Calculated properties

1. post-perovskite CaPtO₃: r2SCAN+rVV10 density 8.32 g/cm^3, formation energy with respect to competing phases -36 meV per atom, cohesion energy 5.23 eV/atom
2. Gd10Lu3Sc3O24 (R3): r2SCAN elastic shear modulus 64 GPa, E 168 GPa
3. (100)-oriented Al4 Ge1 P3 surface (P4̄m2, tetragonal): PBEsol γ_surf 0.9 J/m²
4. Co3 Ga1 Y2 (P6₃/mmc, hexagonal): r2SCAN elastic shear modulus 45 GPa, E 118 GPa
5. Ba2 O3 Y1 (I4mm, tetragonal): r2SCAN+rVV10 enthalpy of formation -3.0 eV/atom
6. zinc fluoroberyllate (ZnBeF₄) (Pnma, orthorhombic): r2SCAN bulk modulus 58 GPa
7. ZnFe2(SeO4)4 (P-1): r2SCAN+U (remark: the magnetic order is undecided) largest site-resolved magnetic moment 4.04 Bohr magnetons, saturation magnetisation μ_0M_s 0.00 T, energy of the lowest non-ferromagnetic order relative to the ferromagnetic state -2 meV per magnetic atom
8. (010)-oriented Cu1 K1 S3 Zr1 surface (Cmcm, orthorhombic): r2SCAN ionisation energy 2.1 eV
9. Cu8Mo3O16(SO4) (Pm): HSE06 V/N 13 Å^3/atom
10. C3 Hf8 N4 (C2/m, monoclinic), neutral nitrogen vacancy, N-rich: r2SCAN formation energy 3.5 eV
11. Mg2GaPN4 (Pmn21): r2SCAN+rVV10 bulk modulus 173 GPa
12. CaY4AgAlBi (Ima2): r2SCAN bulk modulus 54 GPa